Calculated properties

GdCuSnSe2S [Cmcm]; r2SCAN; modulus of the Gd atomic spin moment with SO coupling 6.94 μ_B
Mg8PtBi2 [C2/m]; r2SCAN; Fermi-level DOS including spin-orbit effects 0.29 per eV per atom
VNiRuGa [I-4m2], 99Ru Mössbauer spectroscopy; r2SCAN; Ru Mössbauer isomer shift with respect to ruthenium metal -0.17 mm/s; Ru quadrupole coupling constant -0.07 mm/s; Ru-site V_zz -0.88 ×10²¹ V/m²; (V_xx − V_yy)/V_zz at the Ru site 0.00
Zr4IrGa [I422]; r2SCAN; formation energy from the elements -0.59 eV atom⁻¹